Compound  System  Method  Remark  Result
Zr substituting for one Ir atom at a depth of 3.5 Å in Si-terminated IrSi(011)  axes b < a < c  r2SCAN+rVV10 on rescaled rev-vdW-DF2 geometries  the same calculation in rev-vdW-DF2 missed its lab check on pure metals; a whole plane shifted sideways, so it may depend on the slab's size  substitutional energy of Zr at the Ir site (μ_Zr and μ_Ir from the pure solids) 0.17 eV
substitutional Ge on the Ta site in amorphous Ta75Si25  mean over sites  DFT-r2SCAN  not checked against measurements; a learned potential made the glass  substitutional formation energy referenced to bulk Ge and bulk Ta 0.46 eV
Ir substituting for one Mo atom at a depth of 0.6 Å in Si-terminated Mo3Si(110)  -  rev-vdW-DF2  this method missed its lab check on pure metals  substitutional energy of Ir at the Mo site (μ_Ir and μ_Mo from the pure solids) -0.07 eV; segregation energy relative to the equivalent site 4.1 Å below the surface (negative if this site is favored) -0.79 eV
substitutional Ru at the Si site 5.0 Å below the Si/Ti-terminated TiSi(210) surface  axes b < c < a  r2SCAN+rVV10 on rescaled rev-vdW-DF2 geometries  the same calculation in rev-vdW-DF2 missed its lab check on pure metals  substitutional energy of Ru at the Si site (μ_Ru and μ_Si from the pure solids) 1.57 eV
Ga_Si in NiSi(010) (Ni/Si-terminated, site depth 1.6 Å)  axes b < a < c  BEEF-vdW on rescaled rev-vdW-DF2 geometries  the same calculation in rev-vdW-DF2 missed its lab check on pure metals  E_subst for Ga replacing Si, with μ(Ga) = E(GaH3, gas) − (3/2)E(H2, gas) and μ(Si) = E(solid Si) per atom -0.95 eV; segregation energy relative to the equivalent site 5.0 Å below the surface (negative if this site is favored) 0.11 eV
substitutional Ag on the Ni site in amorphous Ni60Nb40  mean over sites  PBEsol on r2SCAN geometries  not checked against measurements; a learned potential made the glass; only 2 sites gave a value  substitutional formation energy referenced to bulk Ag and bulk Ni 1.55 eV
Rh on one top-plane Si site of the Si-terminated C49-TiSi2(021) surface  axes a < c < b, Rh relaxes off the site  rev-vdW-DF2  this method missed its lab check on pure metals; the real surface would probably be partly covered by its own adatoms; not fully relaxed  substitutional energy of Rh at the Si site (μ_Rh and μ_Si from the pure solids) 0.32 eV; segregation energy relative to the equivalent site 5.4 Å below the surface (negative if this site is favored) -0.38 eV
Rh in place of one Si atom 1.9 Å below the Si-terminated NbSi2(10-12) surface  -  r2SCAN+rVV10 on rescaled rev-vdW-DF2 geometries  the same calculation in rev-vdW-DF2 missed its lab check on pure metals  substitutional energy of Rh at the Si site (μ_Rh and μ_Si from the pure solids) 0.99 eV; segregation energy relative to the equivalent site 4.1 Å below the surface (negative if this site is favored) -0.50 eV
substitutional Ag on the Mo site in amorphous Mo2C  mean over sites  DFT-r2SCAN  not checked against measurements; a learned potential made the glass  substitutional formation energy referenced to bulk Ag and bulk Mo 1.95 eV
Sc substituting for one W atom at a depth of 1.5 Å in W(100)  -  BEEF-vdW on rescaled rev-vdW-DF2 geometries  the same calculation in rev-vdW-DF2 missed its lab check on pure metals  substitutional energy of Sc at the W site (μ_Sc and μ_W from the pure solids) 0.54 eV; segregation energy relative to the equivalent site 4.6 Å below the surface (negative if this site is favored) -0.13 eV
substitutional Sc (Si site, 4.2 Å deep) in Si-terminated RhSi(011) (MnP prototype)  axes b < a < c  rev-vdW-DF2  this method missed its lab check on pure metals  substitutional energy of Sc at the Si site (μ_Sc and μ_Si from the pure solids) 0.93 eV
Ir in place of one Si atom 5.1 Å below the Si/Ti-terminated Ti5Si3(0001) surface  -  r2SCAN+rVV10 on rescaled rev-vdW-DF2 geometries  the same calculation in rev-vdW-DF2 missed its lab check on pure metals; the slab may have a lower magnetic state; run without spin, though it may be magnetic  substitutional energy of Ir at the Si site (μ_Ir and μ_Si from the pure solids) 0.72 eV
Cu substituting for one Ti atom at a depth of 4.5 Å in Ti(0001)  -  RPBE on rescaled rev-vdW-DF2 geometries  the same calculation in rev-vdW-DF2 missed its lab check on pure metals; magnetic, but relaxed without spin  substitutional energy of Cu at the Ti site (μ_Cu and μ_Ti from the pure solids) 0.09 eV
substitutional La on the Ta site in amorphous Ta75Si25  mean over sites  RPBE on r2SCAN geometries  not checked against measurements; a learned potential made the glass  substitutional formation energy referenced to bulk La and bulk Ta 2.95 eV
Nb in place of one Ru atom 2.1 Å below the Ru(0001) surface  -  BEEF-vdW on rescaled rev-vdW-DF2 geometries  the same calculation in rev-vdW-DF2 missed its lab check on pure metals  substitutional energy of Nb at the Ru site (μ_Nb and μ_Ru from the pure solids) -1.01 eV; segregation energy relative to the equivalent site 4.2 Å below the surface (negative if this site is favored) -0.48 eV
Pd substituting for one Cu atom in the first layer of the Cu(111) surface  -  BEEF-vdW on rescaled rev-vdW-DF2 geometries  the same calculation in rev-vdW-DF2 missed its lab check on pure metals  substitutional energy of Pd at the Cu site (μ_Pd and μ_Cu from the pure solids) -0.51 eV; segregation energy relative to the equivalent site 4.1 Å below the surface (negative if this site is favored) -0.08 eV
Nb in place of one Si atom 2.1 Å below the Ru/Si-terminated CsCl-type RuSi(110) surface  -  rev-vdW-DF2  this method missed its lab check on pure metals  substitutional energy of Nb at the Si site (μ_Nb and μ_Si from the pure solids) 0.21 eV; segregation energy relative to the equivalent site 4.2 Å below the surface (negative if this site is favored) -0.33 eV
substitutional Sc on one Si site 5.6 Å below the Si-terminated ZrSi2(021) surface  axes c < a < b, Sc relaxes off the site  BEEF-vdW on rescaled rev-vdW-DF2 geometries  the same calculation in rev-vdW-DF2 missed its lab check on pure metals  substitutional energy of Sc at the Si site (μ_Sc and μ_Si from the pure solids) 1.21 eV
substitutional Ta on the Ru site in amorphous Ru80P20  mean over sites  DFT-r2SCAN  not checked against measurements; a learned potential made the glass  substitutional formation energy referenced to bulk Ta and bulk Ru -1.36 eV
Sc substituting for one Mo atom at a depth of 3.0 Å in Mo(100)  -  BEEF-vdW on rescaled rev-vdW-DF2 geometries  the same calculation in rev-vdW-DF2 missed its lab check on pure metals  substitutional energy of Sc at the Mo site (μ_Sc and μ_Mo from the pure solids) -0.21 eV; segregation energy relative to the equivalent site 4.6 Å below the surface (negative if this site is favored) -0.56 eV
Ge on W's site in amorphous Ta40W35Si25  mean over sites  PBEsol on r2SCAN geometries  not checked against measurements; a learned potential made the glass; only 2 sites gave a value  substitutional formation energy referenced to bulk Ge and bulk W 0.18 eV
substitutional B on the Ta site in amorphous Ta50C25N25  mean over sites  RPBE on r2SCAN geometries  not checked against measurements; a learned potential made the glass  substitutional formation energy referenced to bulk B and bulk Ta 1.89 eV
substitutional Sn on the Ru site in amorphous Ru46W28N26  mean over sites  RPBE on r2SCAN geometries  not checked against measurements; a learned potential made the glass; only 2 sites gave a value  substitutional formation energy referenced to bulk Sn and bulk Ru 0.15 eV
substitutional Nb on the Ni site in amorphous Ni55W45  mean over sites  RPBE on r2SCAN geometries  not checked against measurements; a learned potential made the glass  substitutional formation energy referenced to bulk Nb and bulk Ni 0.44 eV